## bare Ru(0001) vs. methylated amorphous SiO₂ standing in for SiOCH, σ(Si-CH₃) = 2.8 nm⁻², σ(OH) = 1.4 nm⁻², initial uptake of tricarbonyl(2,3-dimethylbutadiene)ruthenium after the inhibitor butanal (100 Pa; a layer with a one-molecule gap in each cell wherever it stays), partial pressure of the precursor: 10 Pa
transition-state theory on optB88-vdW//r2SCAN+rVV10 (no better than guessing on published processes) results
remark: r2SCAN+rVV10 missed its lab check on sticking probabilities; first steps on ideal surfaces, not a film's selectivity; one patch of a glass that a learned potential made; the limits are for a further step that takes 1 s or no time; the slab may have a lower form; this approach missed its lab check on selectivity; uptake on Ru(0001) may be too high; uptake on SiOCH may be too low
lower limit of log10 of the uptake rate on Ru(0001) over that on SiOCH (250 °C): 9.7
lower limit of log10 of the uptake rate on Ru(0001) over that on SiOCH (350 °C): 9.0
upper limit of log10 of the uptake rate on Ru(0001) over that on SiOCH (250 °C): 11.5
upper limit of log10 of the uptake rate on Ru(0001) over that on SiOCH (350 °C): 11.5